Simulation summary

When BaNi12P6 (R-3m, no. 166) is calculated with r2SCAN meta-GGA, the perceptual lightness L* is 72, the color coordinate a* is -1, the b* value is 1 and the C* is 1. When La3Cu2Ag (P4/mmm) is calculated with r2SCAN meta-GGA, the perceptual lightness L* is 76, the color coordinate a* is -1, the b* value is -1 and the C* is 2. When Hf3AlB8 (P6/mmm, no. 191) is calculated with r2SCAN meta-GGA, the perceptual lightness L* is 76, the color coordinate a* is 1, the b* value is 0.00 and the C* is 1. We ran r2SCAN meta-GGA on TiNbMnCo (P4mm, no. 99) and found that its perceptual lightness L* is 80, its color coordinate a* is 0.00, its b* value is -3 and its C* is 3. When RhPtZn2 (Fm-3m, no. 225) is calculated with r2SCAN meta-GGA, the perceptual lightness L* is 79, the color coordinate a* is -2, the b* value is 8 and the C* is 8. When V8Cr2Co (C2/m) is calculated with r2SCAN meta-GGA, the perceptual lightness L* is 82, the color coordinate a* is 1, the b* value is 4 and the C* is 4. When Ti2Nb4Ge5 (Ibam) is calculated with r2SCAN meta-GGA, the perceptual lightness L* is 76, the color coordinate a* is 0.00, the b* value is 0.00 and the C* is 0.00. We ran r2SCAN meta-GGA on neptunium monocarbide (R-3m, no. 166) and found that its perceptual lightness L* is 73, its color coordinate a* is -1, its b* value is 12 and its C* is 12. When PdTi4S8 (R-3m, no. 166) is calculated with r2SCAN meta-GGA, the perceptual lightness L* is 68, the color coordinate a* is -4, the b* value is 0.00 and the C* is 4. When YPd4CuSn2 (R-3m, no. 166) is calculated with r2SCAN meta-GGA, the perceptual lightness L* is 73, the color coordinate a* is 8, the b* value is 5 and the C* is 10. When La3Mg4Rh4 (Immm, no. 71) is calculated with r2SCAN meta-GGA, the perceptual lightness L* is 81, the color coordinate a* is 1, the b* value is 3 and the C* is 3. When YbPtGe (Pnma) is calculated with r2SCAN meta-GGA, the perceptual lightness L* is 73, the color coordinate a* is -3, the b* value is 5 and the C* is 6. When YPdBC (P4/nmm) is calculated with r2SCAN meta-GGA, the perceptual lightness L* is 70, the color coordinate a* is -1, the b* value is -2 and the C* is 3. We ran r2SCAN meta-GGA on TiPd6Au (P4/mmm, no. 123) and found that its perceptual lightness L* is 86, its color coordinate a* is 1, its b* value is 1 and its C* is 1. We ran r2SCAN meta-GGA on ScAuZn2 (F-43m) and found that its perceptual lightness L* is 75, its color coordinate a* is 9, its b* value is 5 and its C* is 10. We ran r2SCAN meta-GGA on LaGa2Ge (P4/mmm, no. 123) and found that its perceptual lightness L* is 89, its color coordinate a* is -2, its b* value is 2 and its C* is 3.